Relaxed structures from a DFT study of Si on Hf's site next to W on Hf's site in HfO2 (P21/c)

They can include metastable forms and reference structures, such as a clean host or a free molecule. Learned potentials proposed many of the starting structures, and made any amorphous part.

A periodic cell (Hf46O96SiW, charge +2), relaxed in HSE06:
144
Lattice="-4.2489 10.3633 -5.2169 4.2489 10.3633 5.2169 11.0918 -5.1816 -5.2374" pbc="T T T"
O 5.884 6.749 -8.044
O 6.64 9.033 -7.78
O 6.51 3.747 -7.607
O 8.258 5.926 -7.395
O 8.497 0.921 -7.078
O 3.337 6.056 -7.043
O 8.498 11.25 -7.023
Hf 5.056 4.94 -6.744
Hf 5.122 10.159 -6.73
Hf 7.289 7.533 -6.386
Hf 7.281 2.367 -6.299
Hf 2.205 7.565 -6.315
O 9.012 8.595 -6.097
O 3.877 3.489 -5.99
O 8.991 3.505 -6.018
O -1.185 8.652 -6.014
O 3.914 8.667 -6.029
O 8.958 -1.628 -5.946
O 10.59 -3.584 -5.466
O 5.757 6.431 -5.39
O 10.838 6.432 -5.387
O 5.737 1.24 -5.331
O 10.878 1.254 -5.349
O 0.63 6.44 -5.336
O 0.622 11.621 -5.34
O 5.792 11.619 -5.345
O 10.893 11.724 -5.35
O 6.2 3.904 -5.053
O 1.121 9.102 -5.102
O 6.247 9.087 -5.147
O 11.221 -1.273 -5.021
O -3.873 9.63 -4.764
O 8.106 6.781 -4.587
O -2.253 11.869 -4.487
O 2.961 12.042 -4.453
O 8.088 1.66 -4.437
O 2.952 6.877 -4.434
O 8.09 12.124 -4.391
Hf -0.409 7.939 -4.156
Hf 9.747 7.971 -4.184
W 9.759 -2.38 -4.146
Hf 4.642 2.8 -4.119
Hf 9.767 2.799 -4.133
Hf 4.656 7.984 -4.149
Hf -0.471 13.156 -4.129
Hf 4.657 13.17 -4.141
Hf 9.807 13.236 -4.064
Si -2.841 10.504 -3.759
Hf 6.86 0.209 -3.726
Hf 11.993 0.244 -3.695
Hf 1.772 5.389 -3.689
Hf 6.879 5.38 -3.712
Hf 11.988 5.395 -3.706
Hf 1.763 10.577 -3.704
Hf 6.89 10.59 -3.708
Hf 11.978 10.599 -3.72
Hf 6.863 15.768 -3.688
O 8.657 -0.979 -3.473
O -1.59 9.501 -3.452
O 3.443 4.26 -3.362
O 8.586 4.267 -3.388
O 8.566 9.445 -3.438
O 3.456 9.459 -3.397
O 3.463 14.638 -3.399
O 8.558 14.704 -3.42
O 5.315 6.499 -2.75
O 10.408 6.515 -2.763
O 5.334 1.317 -2.737
O 10.438 1.336 -2.724
O 0.209 6.507 -2.725
O 10.415 11.648 -2.746
O 0.149 11.679 -2.735
O 5.309 11.699 -2.734
O 5.289 16.883 -2.735
O 5.803 -1.329 -2.512
O 5.774 3.839 -2.469
O 0.644 3.854 -2.458
O 10.929 3.852 -2.489
O 0.632 9.029 -2.471
O 5.781 9.032 -2.508
O 10.896 9.026 -2.526
O 0.658 14.197 -2.511
O 5.796 14.225 -2.509
O 7.658 0.851 -1.86
O 7.654 6.091 -1.862
O 2.523 0.913 -1.842
O 2.516 6.065 -1.808
O 12.703 6.082 -1.814
O 7.626 11.241 -1.834
O 2.497 11.252 -1.832
O 2.52 16.423 -1.841
Hf 4.223 -0.213 -1.534
Hf 4.208 4.946 -1.507
Hf -0.925 4.993 -1.518
Hf 9.346 4.966 -1.537
Hf -0.886 10.126 -1.502
Hf 4.217 10.145 -1.527
Hf 9.326 10.14 -1.547
Hf -0.887 15.339 -1.525
Hf 4.235 15.318 -1.532
Hf 1.29 2.363 -1.111
Hf 6.464 2.354 -1.102
Hf 11.62 2.413 -1.057
Hf 6.438 7.547 -1.102
Hf 1.347 7.556 -1.075
Hf 11.534 7.6 -1.126
Hf 1.326 12.738 -1.098
Hf 6.436 12.726 -1.09
Hf 1.399 17.885 -1.118
O 8.153 3.477 -0.796
O 8.148 8.649 -0.804
O 3.03 8.676 -0.761
O 3.021 13.851 -0.787
O 2.962 3.476 -0.728
O 13.403 3.503 -0.747
O 4.881 6.423 -0.125
O 10.057 6.449 -0.117
O 4.863 11.619 -0.12
O 5.32 3.887 0.122
O 10.477 3.927 0.108
O 0.227 9.11 0.122
O 5.35 9.092 0.14
O 10.463 9.102 0.098
O 0.197 14.322 0.098
O 5.341 14.284 0.119
O 2.085 6.91 0.818
O 7.204 6.86 0.766
O 12.387 6.992 0.804
O 7.192 12.046 0.769
O 2.051 12.086 0.792
O 2.098 17.271 0.785
Hf 3.783 8.014 1.128
Hf 8.889 7.987 1.074
Hf 3.769 13.178 1.083
Hf 6.007 5.38 1.493
Hf 6.012 10.577 1.52
O 2.578 4.266 1.83
O 7.711 9.465 1.822
O 2.581 14.654 1.838
O 2.619 9.517 1.866
O 4.456 6.497 2.482
O 4.452 11.694 2.489
O 4.904 9.044 2.832
Hf 3.346 10.258 3.753

A periodic cell (Hf46O96SiW, net moment 2 μB), relaxed in HSE06:
144
Lattice="-4.2489 10.3633 -5.2169 4.2489 10.3633 5.2169 11.0918 -5.1816 -5.2374" pbc="T T T"
O 5.95 6.641 -7.877
O 6.654 9.043 -7.79
O 6.526 3.736 -7.603
O 8.336 5.909 -7.372
O 8.497 0.912 -7.067
O 3.309 6.035 -7.018
O 8.5 11.251 -7.031
Hf 5.1 5.006 -6.776
Hf 5.087 10.137 -6.766
Hf 7.236 7.509 -6.424
Hf 7.284 2.363 -6.294
Hf 2.203 7.564 -6.315
O 9.015 8.583 -6.117
O 3.889 3.49 -5.997
O 9.006 3.494 -6.025
O -1.182 8.642 -6.017
O 3.895 8.66 -5.996
O 8.966 -1.617 -5.944
O 10.672 -3.665 -5.52
O 10.844 6.43 -5.387
O 5.791 11.635 -5.352
O 5.734 1.246 -5.341
O 10.854 1.273 -5.35
O 0.627 6.439 -5.341
O 5.735 6.435 -5.305
O 0.622 11.619 -5.332
O 10.894 11.71 -5.345
O 6.234 9.086 -5.153
O 6.216 3.92 -5.058
O 1.117 9.106 -5.095
O -3.85 9.567 -4.745
O 8.103 6.771 -4.598
O -2.235 11.855 -4.48
O 8.064 1.706 -4.415
O 2.934 6.893 -4.411
O 2.948 12.067 -4.429
O 8.096 12.112 -4.404
W 9.782 -2.36 -4.173
Hf -0.408 7.938 -4.156
Hf 9.729 7.962 -4.196
Hf 4.653 2.807 -4.14
Hf 9.766 2.803 -4.13
Hf 4.656 7.984 -4.138
Hf -0.485 13.152 -4.131
Hf 4.666 13.174 -4.148
Hf 9.814 13.244 -4.058
Hf 6.891 0.198 -3.696
Hf 11.966 0.216 -3.719
Hf 1.772 5.383 -3.694
Hf 6.872 5.39 -3.704
Hf 11.989 5.403 -3.707
Si -2.845 10.5 -3.745
Hf 1.764 10.582 -3.703
Hf 6.886 10.59 -3.729
Hf 11.977 10.588 -3.708
Hf 6.886 15.795 -3.705
O -1.577 9.496 -3.46
O 8.57 -0.891 -3.375
O 3.452 4.271 -3.37
O 8.59 4.284 -3.392
O 8.562 9.439 -3.444
O 3.458 9.475 -3.395
O 3.462 14.651 -3.407
O 8.551 14.68 -3.409
O 10.406 6.515 -2.768
O 5.31 11.689 -2.751
O 5.317 1.331 -2.726
O 10.441 1.347 -2.729
O 0.212 6.506 -2.726
O 5.301 6.506 -2.716
O 10.413 11.643 -2.748
O 0.162 11.682 -2.732
O 5.281 16.883 -2.742
O 5.776 -1.332 -2.499
O 0.652 3.846 -2.509
O 5.776 3.85 -2.469
O 10.931 3.857 -2.491
O 0.64 9.026 -2.472
O 5.782 9.031 -2.507
O 10.895 9.025 -2.516
O 0.657 14.2 -2.507
O 5.779 14.206 -2.516
O 7.648 6.101 -1.857
O 2.512 0.896 -1.845
O 7.632 0.884 -1.81
O 2.501 6.046 -1.796
O 12.707 6.087 -1.833
O 2.496 11.248 -1.821
O 7.627 11.238 -1.848
O 2.515 16.425 -1.834
Hf 4.215 -0.204 -1.537
Hf 4.202 4.942 -1.501
Hf -0.905 4.976 -1.512
Hf 9.347 4.974 -1.539
Hf -0.885 10.127 -1.505
Hf 9.332 10.137 -1.546
Hf 4.221 10.15 -1.529
Hf -0.905 15.328 -1.524
Hf 4.243 15.319 -1.546
Hf 1.264 2.366 -1.114
Hf 6.448 2.37 -1.093
Hf 11.62 2.405 -1.066
Hf 6.428 7.549 -1.093
Hf 1.341 7.553 -1.071
Hf 11.549 7.591 -1.09
Hf 1.323 12.742 -1.099
Hf 6.464 12.74 -1.105
Hf 1.39 17.888 -1.106
O 8.147 3.492 -0.794
O 3.036 8.662 -0.775
O 8.131 8.66 -0.802
O 3.02 13.855 -0.8
O 2.996 3.446 -0.742
O 13.407 3.508 -0.746
O 4.87 6.422 -0.112
O 10.007 6.457 -0.135
O 4.875 11.627 -0.142
O 0.248 3.946 0.105
O 5.321 3.895 0.132
O 10.482 3.94 0.1
O 0.235 9.112 0.124
O 5.34 9.095 0.14
O 10.446 9.11 0.102
O 0.196 14.314 0.103
O 5.347 14.291 0.099
O 2.074 6.907 0.817
O 7.189 6.872 0.775
O 12.324 6.937 0.796
O 2.057 12.089 0.783
O 7.196 12.054 0.767
O 2.101 17.263 0.792
Hf 3.771 8.011 1.129
Hf 8.89 7.991 1.073
Hf 3.778 13.18 1.066
Hf 5.999 5.385 1.502
Hf 6.015 10.584 1.512
O 2.588 4.278 1.814
O 2.617 9.517 1.846
O 7.706 9.467 1.816
O 2.584 14.649 1.834
O 4.454 11.693 2.446
O 4.451 6.504 2.489
O 4.904 9.042 2.832
Hf 3.36 10.267 3.756

A periodic cell (Hf46O96SiW, charge +1, net moment 1 μB), relaxed in HSE06:
144
Lattice="-4.2489 10.3633 -5.2169 4.2489 10.3633 5.2169 11.0918 -5.1816 -5.2374" pbc="T T T"
O 7.225 4.387 -9.967
O 5.984 6.61 -7.867
O 6.445 3.677 -7.683
O 6.688 9.065 -7.733
O 8.331 5.89 -7.361
O 8.459 0.911 -7.077
O 3.328 6.016 -7.042
O 8.515 11.283 -7.014
Hf 5.096 5.003 -6.756
Hf 5.102 10.143 -6.759
Hf 7.253 7.515 -6.395
Hf 7.287 2.365 -6.297
Hf 2.211 7.557 -6.321
O 9.022 8.587 -6.106
O 8.944 -1.627 -6.016
O 3.887 3.49 -6.003
O 8.997 3.495 -6.037
O 3.912 8.648 -6.018
O -1.18 8.651 -6.019
O 9.266 13.825 -5.853
O 10.702 -3.663 -5.548
O 5.742 1.245 -5.362
O 10.841 1.283 -5.353
O 10.845 6.44 -5.387
O 0.632 6.441 -5.345
O 5.736 6.431 -5.302
O 0.627 11.622 -5.335
O 5.854 11.636 -5.34
O 10.856 11.772 -5.315
O 6.224 3.927 -5.098
O 1.128 9.102 -5.104
O 6.228 9.086 -5.129
O 8.108 6.782 -4.58
O -2.245 11.869 -4.47
O 8.06 1.71 -4.425
O 2.943 6.883 -4.429
O 2.96 12.06 -4.435
O 8.164 12.15 -4.348
Hf -0.4 7.94 -4.16
Hf 9.745 7.971 -4.194
Hf 9.784 -2.403 -4.141
Hf 4.653 2.808 -4.149
Hf 9.767 2.801 -4.137
Hf 4.654 7.983 -4.136
Hf -0.474 13.158 -4.13
Hf 4.659 13.176 -4.14
W 9.776 13.241 -4.069
Hf 6.89 0.2 -3.702
Hf 11.972 0.22 -3.717
Hf 1.772 5.386 -3.696
Hf 6.877 5.392 -3.702
Hf 11.995 5.396 -3.699
Si -2.836 10.504 -3.742
Hf 1.765 10.579 -3.706
Hf 6.885 10.573 -3.7
Hf 11.97 10.613 -3.722
Hf 6.857 15.783 -3.717
O -1.57 9.5 -3.466
O 8.6 -0.869 -3.399
O 3.454 4.267 -3.372
O 8.599 4.29 -3.399
O 8.555 9.437 -3.441
O 3.458 9.469 -3.394
O 8.584 14.629 -3.437
O 3.466 14.657 -3.41
O 10.423 6.52 -2.764
O 5.307 11.69 -2.752
O 10.351 11.699 -2.81
O 5.327 1.332 -2.736
O 10.447 1.357 -2.717
O 0.212 6.507 -2.728
O 5.305 6.513 -2.713
O 0.162 11.682 -2.734
O 5.292 16.877 -2.742
O 5.79 -1.334 -2.505
O 0.642 3.846 -2.512
O 10.942 3.847 -2.478
O 5.785 3.851 -2.487
O 0.644 9.027 -2.474
O 5.788 9.042 -2.504
O 10.882 9.048 -2.529
O 0.66 14.199 -2.511
O 5.778 14.206 -2.515
O 7.645 6.096 -1.855
O 2.518 0.906 -1.847
O 7.643 0.884 -1.813
O 12.706 6.042 -1.806
O 2.51 6.054 -1.806
O 7.618 11.232 -1.838
O 2.495 11.25 -1.825
O 2.51 16.427 -1.826
Hf 4.222 -0.203 -1.541
Hf 4.209 4.947 -1.507
Hf -0.921 4.971 -1.519
Hf 9.343 4.974 -1.54
Hf -0.879 10.13 -1.505
Hf 9.321 10.129 -1.545
Hf 4.214 10.151 -1.524
Hf -0.905 15.335 -1.527
Hf 4.235 15.321 -1.539
Hf 1.285 2.384 -1.127
Hf 6.453 2.37 -1.098
Hf 11.606 2.404 -1.071
Hf 1.338 7.549 -1.074
Hf 6.427 7.549 -1.088
Hf 11.548 7.587 -1.101
Hf 1.323 12.741 -1.102
Hf 6.453 12.741 -1.102
Hf 1.389 17.903 -1.095
O 8.163 3.481 -0.795
O 3.026 8.674 -0.76
O 8.133 8.661 -0.803
O 3.023 13.845 -0.806
O 3.003 3.458 -0.737
O 4.868 6.423 -0.108
O 9.975 6.441 -0.133
O 4.876 11.626 -0.142
O 5.332 3.898 0.125
O 10.503 3.927 0.099
O 0.251 3.975 0.108
O 0.229 9.116 0.127
O 5.338 9.094 0.141
O 10.449 9.103 0.099
O 0.201 14.345 0.093
O 5.346 14.292 0.099
O 2.076 6.899 0.811
O 7.186 6.879 0.779
O 12.279 6.903 0.78
O 2.056 12.084 0.793
O 7.201 12.057 0.766
O 2.107 17.267 0.784
Hf 3.773 8.004 1.129
Hf 8.893 7.988 1.073
Hf 3.772 13.187 1.064
Hf 6 5.389 1.506
Hf 6.023 10.583 1.507
O 2.59 4.282 1.827
O 7.716 9.472 1.813
O 2.585 14.678 1.803
O 2.602 9.479 1.892
O 4.455 11.687 2.437
O 4.45 6.506 2.503
O 4.916 9.049 2.831
Hf 3.395 10.285 3.747

A periodic cell (Hf46O96SiW, charge -1, net moment 1 μB), relaxed in HSE06:
144
Lattice="-4.2489 10.3633 -5.2169 4.2489 10.3633 5.2169 11.0918 -5.1816 -5.2374" pbc="T T T"
O 6.013 6.626 -7.879
O 6.555 3.699 -7.683
O 6.684 9.075 -7.732
O 8.371 5.933 -7.337
O 8.501 0.907 -7.071
O 8.519 11.265 -7.052
O 3.335 6.019 -7.027
Hf 5.119 4.954 -6.837
Hf 5.103 10.159 -6.755
Hf 7.239 7.517 -6.39
Hf 7.278 2.353 -6.332
Hf 2.214 7.547 -6.325
O 9.013 8.58 -6.091
O 8.933 -1.603 -6.008
O 3.892 3.481 -6.015
O 9.009 3.487 -6.04
O -1.213 8.633 -6.012
O 3.913 8.651 -6.022
O 10.672 -3.615 -5.577
O 10.85 1.285 -5.355
O 10.844 6.408 -5.378
O 5.731 1.25 -5.342
O 0.624 6.445 -5.338
O 5.733 6.426 -5.317
O 10.82 11.524 -5.299
O 0.619 11.617 -5.332
O 5.802 11.643 -5.344
O 6.225 3.914 -5.097
O 1.112 9.102 -5.105
O 6.233 9.093 -5.132
O -3.836 9.702 -4.74
O 8.1 6.77 -4.578
O -2.24 11.92 -4.453
O 8.057 1.708 -4.424
O 2.937 6.895 -4.422
O 2.942 12.074 -4.423
O 8.167 12.08 -4.43
Hf 4.654 2.809 -4.154
Hf -0.43 7.94 -4.166
Hf 9.741 7.952 -4.18
W 9.961 13.211 -4.186
Hf 9.781 -2.384 -4.141
Hf 9.762 2.798 -4.136
Hf 4.665 7.983 -4.143
Hf -0.471 13.165 -4.131
Hf 4.658 13.185 -4.139
Hf 6.882 0.213 -3.698
Hf 11.977 0.23 -3.714
Hf 1.772 5.388 -3.701
Hf 6.866 5.384 -3.715
Hf 11.99 5.389 -3.697
Si -2.831 10.554 -3.717
Hf 1.762 10.577 -3.704
Hf 6.926 10.617 -3.732
Hf 11.958 10.57 -3.704
Hf 6.925 15.75 -3.709
O -1.561 9.537 -3.468
O 8.636 14.728 -3.488
O 8.596 -0.852 -3.395
O 3.46 4.278 -3.38
O 8.586 4.282 -3.399
O 8.556 9.415 -3.427
O 3.462 9.474 -3.411
O 3.452 14.675 -3.407
O 10.408 6.507 -2.764
O 5.314 11.693 -2.758
O 5.314 1.334 -2.728
O 10.437 1.351 -2.729
O 0.216 6.509 -2.732
O 5.3 6.503 -2.719
O 10.407 11.632 -2.747
O 0.172 11.69 -2.729
O 5.289 16.88 -2.73
O 5.789 -1.334 -2.499
O 0.662 3.848 -2.514
O 5.78 3.849 -2.484
O 10.928 3.854 -2.489
O 0.645 9.024 -2.478
O 5.778 9.022 -2.498
O 10.884 9.019 -2.521
O 0.656 14.2 -2.504
O 5.766 14.209 -2.514
O 7.638 6.092 -1.856
O 2.515 0.899 -1.834
O 7.629 0.888 -1.803
O 2.51 6.051 -1.804
O 12.704 6.071 -1.821
O 2.499 11.23 -1.825
O 7.619 11.233 -1.841
O 2.454 16.418 -1.775
Hf 4.204 -0.229 -1.529
Hf -0.911 4.97 -1.518
Hf 4.213 4.953 -1.505
Hf 9.344 4.968 -1.537
Hf -0.877 10.121 -1.5
Hf 4.227 10.146 -1.535
Hf 9.331 10.146 -1.549
Hf -0.907 15.299 -1.512
Hf 4.204 15.347 -1.543
Hf 1.281 2.385 -1.126
Hf 6.44 2.372 -1.09
Hf 1.341 7.552 -1.077
Hf 6.435 7.55 -1.087
Hf 11.547 7.587 -1.091
Hf 1.323 12.731 -1.092
Hf 6.455 12.747 -1.114
Hf 11.642 2.4 -1.044
Hf 1.255 17.937 -0.993
O 3.014 3.456 -0.753
O 8.143 3.488 -0.791
O 3.037 8.667 -0.775
O 8.132 8.657 -0.796
O 3.034 13.824 -0.817
O 13.395 3.512 -0.726
O 4.885 11.621 -0.152
O 4.867 6.431 -0.101
O 9.978 6.443 -0.139
O 5.331 3.912 0.133
O 10.478 3.927 0.101
O 0.256 3.983 0.106
O 0.241 9.102 0.125
O 10.443 9.118 0.103
O 0.228 14.233 0.112
O 5.345 14.298 0.096
O 5.341 9.097 0.151
O 2.08 6.908 0.803
O 7.184 6.884 0.793
O 12.26 6.957 0.794
O 2.07 12.066 0.784
O 7.193 12.064 0.77
O 2.077 17.272 0.826
Hf 3.771 8.016 1.137
Hf 8.904 7.978 1.077
Hf 3.781 13.177 1.059
Hf 5.989 5.417 1.545
Hf 6.022 10.583 1.514
O 2.586 4.272 1.807
O 7.718 9.472 1.818
O 2.602 14.655 1.809
O 2.611 9.504 1.866
O 4.464 11.694 2.431
O 4.418 6.533 2.519
O 4.9 9.066 2.844
Hf 3.375 10.273 3.774

A periodic cell (Hf46O96SiW, net moment 2 μB), relaxed in HSE06:
144
Lattice="-4.2489 10.3633 -5.2169 4.2489 10.3633 5.2169 11.0918 -5.1816 -5.2374" pbc="T T T"
Hf 7.744 5.375 -8.904
O 6.167 6.52 -7.96
O 6.651 3.864 -7.728
O 6.681 9.027 -7.736
O 8.494 0.885 -7.07
O 3.357 6.072 -7.05
O 8.502 11.215 -7.067
O 8.461 6.041 -7.038
Hf 5.086 10.142 -6.761
Hf 5.06 4.979 -6.747
Hf 7.302 2.368 -6.307
Hf 2.15 7.622 -6.326
Hf 7.298 7.554 -6.313
O 9.049 -1.727 -6.05
O -1.214 8.702 -6.056
O 3.892 3.478 -6.018
O 9.013 3.465 -6.024
O 3.918 8.641 -6.033
O 9.023 8.639 -6.047
O 5.728 1.255 -5.365
O 5.756 11.619 -5.356
O 10.848 11.609 -5.367
O 10.938 -3.93 -5.338
O 10.86 1.235 -5.35
O 0.61 6.435 -5.344
O 5.745 6.433 -5.339
O 10.855 6.429 -5.343
O 0.615 11.79 -5.174
O 6.213 3.921 -5.1
O 6.224 9.102 -5.119
O 1.198 9 -4.98
O 8.06 1.694 -4.453
O 2.987 12.01 -4.468
O 8.064 12.066 -4.451
O 2.972 6.848 -4.436
O 8.061 6.892 -4.435
O -2.052 12.106 -4.365
Hf 9.771 7.986 -4.156
W -0.438 13.149 -4.159
Hf 4.634 13.159 -4.162
Hf 9.757 -2.369 -4.141
Hf 4.664 2.806 -4.121
Hf 9.746 2.795 -4.142
Hf -0.413 8.009 -4.132
Hf 4.638 7.987 -4.148
Hf 9.759 13.172 -4.145
Hf 6.831 0.201 -3.674
Hf 11.995 0.205 -3.727
Hf 1.773 5.405 -3.711
Hf 6.867 5.401 -3.694
Hf 11.983 5.389 -3.706
Hf 1.719 10.577 -3.735
Hf 6.87 10.577 -3.711
Hf 11.999 10.595 -3.735
Hf 6.869 15.763 -3.697
O 8.624 -0.86 -3.436
O 3.448 4.268 -3.365
O 8.582 4.302 -3.408
O -1.644 9.483 -3.41
O 3.472 9.482 -3.413
O 8.582 9.471 -3.418
O 3.456 14.65 -3.412
O 8.58 14.662 -3.419
O 5.399 1.432 -2.783
O 10.433 11.704 -2.755
O 10.445 1.332 -2.746
O 0.206 6.528 -2.73
O 5.302 6.523 -2.722
O 10.431 6.52 -2.732
O 0.113 11.714 -2.73
O 5.306 11.692 -2.739
O 5.266 16.832 -2.736
O 5.903 -1.443 -2.644
O 0.647 14.147 -2.57
O 0.674 3.837 -2.485
O 10.897 3.849 -2.5
O 5.785 3.904 -2.459
O 0.644 9.048 -2.456
O 5.79 9.036 -2.503
O 10.917 9.034 -2.547
O 5.783 14.2 -2.506
O 2.448 0.768 -1.771
O 7.641 0.872 -1.826
O 2.493 6.048 -1.8
O 7.64 6.098 -1.824
O 12.754 6.058 -1.829
O 2.47 11.233 -1.838
O 7.629 11.258 -1.84
O 2.488 16.41 -1.81
Si 3.654 -0.383 -1.705
Hf 4.197 10.148 -1.565
Hf 9.345 10.153 -1.55
Hf -0.895 4.972 -1.532
Hf 4.222 4.989 -1.52
Hf 9.322 4.954 -1.527
Hf -0.91 10.147 -1.507
Hf -0.89 15.303 -1.544
Hf 4.227 15.326 -1.531
Hf 6.399 2.319 -1.107
Hf 1.326 2.401 -1.078
Hf 11.561 2.364 -1.111
Hf 1.318 7.564 -1.084
Hf 6.457 7.577 -1.09
Hf 11.563 7.565 -1.114
Hf 1.317 12.724 -1.097
Hf 6.447 12.74 -1.105
Hf 1.294 17.895 -1.094
O 8.113 3.483 -0.804
O 13.277 3.461 -0.826
O 3.035 8.647 -0.801
O 3.026 13.823 -0.811
O 3.069 3.423 -0.746
O 8.13 8.717 -0.746
O 4.89 6.465 -0.122
O 9.991 6.453 -0.12
O 4.854 11.629 -0.138
O 10.485 9.112 0.035
O 0.274 3.897 0.111
O 10.46 3.922 0.095
O 0.232 9.094 0.135
O 5.34 9.123 0.1
O 0.25 14.291 0.079
O 5.347 14.285 0.108
O 0.238 19.46 0.117
O 5.271 3.954 0.162
O 2.073 6.898 0.801
O 7.198 6.913 0.8
O 12.315 6.886 0.764
O 2.07 12.074 0.793
O 7.179 12.05 0.802
O 2.087 17.277 0.758
Hf 3.78 7.983 1.076
Hf 8.962 7.98 1.078
Hf 3.772 13.181 1.067
Hf 6.028 5.418 1.513
Hf 5.935 10.596 1.455
O 2.678 4.297 1.738
O 2.619 9.494 1.81
O 2.622 14.688 1.793
O 7.677 9.464 1.92
O 4.44 6.501 2.488
O 4.459 11.704 2.48
O 4.914 9.018 2.711
Hf 3.36 10.141 3.697

A periodic cell (Hf46O96SiW, charge -1, net moment 1 μB), relaxed in HSE06:
144
Lattice="-4.2489 10.3633 -5.2169 4.2489 10.3633 5.2169 11.0918 -5.1816 -5.2374" pbc="T T T"
W 7.711 5.394 -8.885
O 6.158 6.511 -7.956
O 6.693 3.879 -7.764
O 6.641 9.034 -7.731
O 8.454 6.062 -7.11
O 8.498 11.227 -7.083
O 8.481 0.863 -7.038
O 3.376 6.061 -7.037
Hf 5.086 4.975 -6.762
Hf 5.06 10.157 -6.753
Hf 7.322 2.386 -6.324
Hf 2.177 7.555 -6.297
Hf 7.301 7.575 -6.319
O 9.029 -1.738 -6.036
O 3.9 3.483 -6.017
O 9.025 3.468 -6.047
O 3.9 8.648 -6.021
O 9.018 8.65 -6.033
O -1.207 8.655 -6.012
O 5.748 1.259 -5.352
O 10.845 1.259 -5.351
O 0.726 11.522 -5.397
O 5.759 11.614 -5.351
O 10.864 11.613 -5.356
O 10.871 -3.959 -5.308
O 0.621 6.43 -5.323
O 5.737 6.442 -5.346
O 10.819 6.445 -5.313
O 6.226 3.928 -5.151
O 1.105 9.057 -5.087
O 6.215 9.104 -5.116
O 8.052 6.89 -4.457
O 8.054 1.721 -4.444
O 2.955 6.86 -4.427
O 2.965 12.086 -4.43
O 8.076 12.064 -4.45
O -2.242 12.174 -4.397
Hf 9.762 2.825 -4.164
Hf 9.788 13.184 -4.156
Hf 9.762 -2.375 -4.139
Hf 4.658 2.803 -4.15
Hf -0.475 7.992 -4.13
Hf 4.639 8 -4.134
Hf 9.763 7.981 -4.136
Hf 4.655 13.174 -4.147
Hf 6.867 0.228 -3.7
Hf 11.954 0.238 -3.72
Hf 1.764 5.386 -3.687
Hf 6.872 5.394 -3.717
Hf 11.985 5.402 -3.71
Hf 1.716 10.639 -3.709
Hf 6.883 10.581 -3.708
Hf 11.981 10.576 -3.709
Hf 6.87 15.755 -3.698
O 8.585 -0.876 -3.427
O 8.596 4.321 -3.435
O -1.69 9.524 -3.443
O 3.453 9.479 -3.413
O 8.586 9.482 -3.409
O 3.489 14.676 -3.419
O 8.588 14.655 -3.414
O 3.441 4.242 -3.347
O 5.298 1.336 -2.755
O 10.418 1.337 -2.749
O 0.19 6.487 -2.723
O 5.3 6.501 -2.726
O 10.426 6.52 -2.718
O 5.331 11.699 -2.739
O 10.427 11.718 -2.739
O 5.316 16.884 -2.724
O 5.793 3.841 -2.569
O 0.251 11.607 -2.602
O 5.784 -1.332 -2.494
O 0.662 3.824 -2.494
O 10.9 3.843 -2.512
O 0.629 8.991 -2.506
O 5.787 9.022 -2.51
O 10.897 9.034 -2.487
O 5.792 14.216 -2.5
O 0.774 14.339 -2.356
O 2.509 0.906 -1.813
O 7.626 0.888 -1.839
O 2.509 6.049 -1.804
O 7.624 6.063 -1.838
O 12.738 6.053 -1.816
O 7.631 11.249 -1.826
O 2.579 11.304 -1.842
O 2.542 16.463 -1.827
Hf 4.237 -0.215 -1.513
Hf -0.899 4.962 -1.526
Hf 4.269 4.972 -1.521
Hf 9.331 4.955 -1.531
Hf 9.334 10.146 -1.525
Hf -0.865 10.191 -1.546
Hf 4.208 10.153 -1.548
Hf -0.847 15.308 -1.514
Hf 4.207 15.333 -1.531
Hf 1.26 2.338 -1.127
Hf 6.4 2.392 -1.059
Hf 11.566 2.358 -1.108
Hf 1.327 7.552 -1.096
Hf 6.44 7.55 -1.082
Hf 11.547 7.551 -1.089
Hf 1.3 12.742 -1.126
Hf 6.439 12.741 -1.094
Hf 1.344 17.916 -1.099
O 8.191 3.447 -0.824
O 13.282 3.452 -0.819
O 8.151 8.65 -0.804
O 3.021 8.667 -0.8
O 3.051 13.835 -0.794
O 2.987 3.494 -0.673
O 9.983 6.429 -0.115
O 4.834 6.483 -0.124
O 4.881 11.622 -0.116
O 5.481 4.039 -0.036
O 0.225 3.927 0.111
O 10.494 3.921 0.102
O 0.246 9.118 0.109
O 5.352 9.114 0.107
O 10.46 9.1 0.114
O 5.363 14.282 0.117
O 0.263 19.48 0.115
O 0.216 14.279 0.16
O 2.067 6.887 0.794
O 7.173 6.884 0.784
O 12.301 6.892 0.79
O 2.068 12.066 0.782
O 7.195 12.064 0.779
O 2.068 17.252 0.801
Si 3.212 2.954 0.922
Hf 3.79 7.986 1.079
Hf 8.879 7.977 1.084
Hf 3.77 13.165 1.058
Hf 5.967 5.331 1.507
Hf 6.015 10.575 1.512
O 2.593 4.238 1.788
O 2.602 9.48 1.82
O 7.715 9.486 1.799
O 2.603 14.663 1.813
O 4.426 6.524 2.486
O 4.421 11.683 2.499
O 4.925 9.031 2.715
Hf 3.355 10.126 3.696
